Calculated properties

We ran PET-OMat-S (machine-learned potential) on Y2HgP2Br2 (R3m, no. 160) and found that its E_f is -1.13 eV/atom. We ran PBEsol on Pb6SeTe5 (P2/m, no. 10) and found that its E_f is -0.40 eV/atom. We ran SCAN on ordered PbHf0.5Ti0.5O3 (P4mm, no. 99) (remark: doubtful: it includes the strain energy of another functional's geometry) and found that its E_f is -2.69 eV/atom. We ran PET-OMat-S (machine-learned potential) on InBAsP (Pmn21, no. 31) and found that its E_f is 0.01 eV/atom. We ran PBEsol on ordered Cd0.25Zn0.75S0.75Se0.25 (P3m1, no. 156) and found that its E_f is -0.72 eV/atom. We ran LAK on SiCO4 (C2, no. 5) (remark: doubtful: it includes the strain energy of another functional's geometry) and found that its E_f is -2.05 eV/atom. When KAgIn2S4 (I-4, no. 82) is calculated with LDA (remark: doubtful: it includes the strain energy of another functional's geometry), the E_f is -0.66 eV/atom. When NaLaTi2O6 (Fm-3m, no. 225) is calculated with PBE, the E_f is -3.02 eV/atom. We ran PBE on a 2D form of Cr2PbGeI2 and found that its E_f is 0.07 eV/atom. When HfPN3 (Amm2, no. 38) is calculated with PET-MAD-S 1.6 (machine-learned potential), the E_f is -1.08 eV/atom. We ran PBE on Co5PdGe2Si (Amm2) (remark: doubtful: it includes the strain energy of another functional's geometry) and found that its E_f is -0.21 eV/atom. When NiCuAl2 (P4/mmm, no. 123) is calculated with PET-OMat-S (machine-learned potential), the E_f is -0.44 eV/atom. We ran WC on BaPd2Bi2 (P4/mmm) (remark: doubtful: it includes the strain energy of another functional's geometry) and found that its E_f is -0.51 eV/atom. When H2Sb2TiO6 (P-3m1, no. 164) is calculated with PBE+D3(BJ), the E_f is -1.21 eV/atom. We ran MACE-MPA-0 (machine-learned potential) on Ge5OSe4 (I4/mmm) and found that its E_f is -0.28 eV/atom. We ran WC on Ga3NP2 (P3m1, no. 156) (remark: doubtful: it includes the strain energy of another functional's geometry) and found that its E_f is -0.25 eV/atom. We ran r²SCAN on TiBi2S6 (Fdd2, no. 43) (remark: doubtful: it includes the strain energy of another functional's geometry) and found that its E_f is -0.48 eV/atom. When Hf2CSi (Imm2, no. 44) is calculated with LDA (remark: doubtful: it includes the strain energy of another functional's geometry), the E_f is -0.36 eV/atom. When MgLaLuGe2 (Cmmm, no. 65) is calculated with r²SCAN (remark: doubtful: it includes the strain energy of another functional's geometry), the E_f is -0.80 eV/atom. When WO3 (P-421m) is calculated with SCAN, the E_f is -2.29 eV/atom. Experiment gives WO3 (yellow, P21/c) a formation enthalpy of -200.8 kcal/mol (298 K). When CoNi2Al (R-3m) is calculated with r2SCAN+rVV10 (remark: doubtful: it includes the strain energy of another functional's geometry), the E_f is -0.10 eV/atom. We ran PBEsol+D3(BJ)-ATM on ordered InGa0.5Al0.5S3 (P-6m2, no. 187) and found that its E_f is -0.75 eV/atom. When NbN (P63mc, no. 186) is calculated with PBE, the E_f is -0.78 eV/atom. When NbN (phase not stated) is measured, the formation enthalpy is -235.1 kJ/mol (298 K). When VNi9Al2 (P4/mmm, no. 123) is calculated with PBE, the E_f is -0.40 eV/atom.